Compound  Symmetry  Case  Functional  Remark  Result
CsK2InCl6  R3  -  hybrid DFT (HSE06)  -  calculated E_g^dir 5.330 eV
Ge1 Hf1 O4  P-421m, No. 113  -  PET-OMAD-S (machine-learned potential)  -  lowest ω_opt(Γ) (< 0 if imaginary) 88.80 cm^-1; lattice thermal conductivity at room temperature, averaged over x, y and z 8.317 W m⁻¹ K⁻¹; lattice thermal conductivity perpendicular to the c axis at room temperature 7.854 W m⁻¹ K⁻¹; κ_ph ∥ c at room temperature 9.244 W m⁻¹ K⁻¹; orientation-averaged phonon thermal conductivity at room temperature for isotopically pure material 8.393 W m⁻¹ K⁻¹
Hg4 S2 Se1 Te1  C2/m, No. 12  -  DFT (LDA)  -  electronic density of states near the Fermi level (within about 0.2 eV) 0.466 states/eV per atom
Ca1 Fe1 O2  P4/mmm, No. 123  -  PBEsol+DMFT  -  largest long-lived d-shell local moment in the paramagnetic state 3.756 Bohr magnetons; instantaneous d-shell moment (maximum over sites) 3.805 Bohr magnetons
B19 VPt  Pmma  +1.6% uniaxial strain along [010], other dimensions held  MACE-MPA-0 (machine-learned potential)  -  energy difference ΔE with respect to the unstrained lattice 4.580 meV per atom; uniaxial stress σ (positive in tension) 6.195 GPa
Mg3Te2S  Cc  at 1.5 GPa  vdW-DF3-opt2  -  cell volume per atom 28.6 Å³/atom
Ag1 Al3 As2 Te2  P-4m2, No. 115  -  r2SCAN+D3(BJ)  -  direction-averaged optical dielectric constant 8.006; mean long-wavelength refractive index 2.829
Bi2 Ce1 Li3  P-3m1, No. 164  -  DFT (r2SCAN)  -  calculated bandgap energy 0.41 eV
Cs2AuBr  R3m  on the lattice of Cs2AuI  DFT (PBEsol)  -  calculated E_g^dir 3.086 eV
Cu8 Ir1  I4/mmm, No. 139  uniaxial strain ε = +0.75% along [110]  DFT (PBEsol)  -  lowest ω_opt(Γ) (< 0 if imaginary) 125.9 cm^-1
S1 Se1 Sr6 Te4  C2/m, No. 12  -  DFT (PBEsol)  -  formation energy per atom -1.85 eV per atom
Mn3Pt  Pm-3m  -  MGGAC  -  total magnetic moment per atom 2.57 Bohr magnetons per atom
AuAg2Zn  P4/mmm  on the lattice of AuCu2Zn  DFT (r2SCAN)  -  ⟨d_NN⟩ 2.670 Å; average distance from the Ag site to its 12 nearest neighbors 2.675 Å
Pb4 S1 Se2 Te1  P2/m, No. 10  -  HISS+SOC  doubtful: the gap is so narrow that the bands may be crossed or inverted  calculated E_g^dir 0.129 eV
Co1 Pd3 Si8  Pm-3m, No. 221  -  SevenNet-0 (machine-learned potential)  -  B_0 127 GPa
rock-salt YN  Fm-3m  +1.5% uniaxial strain along [001]  DFT (r2SCAN)  -  lowest ω_opt(Γ) (< 0 if imaginary) 132.5 cm^-1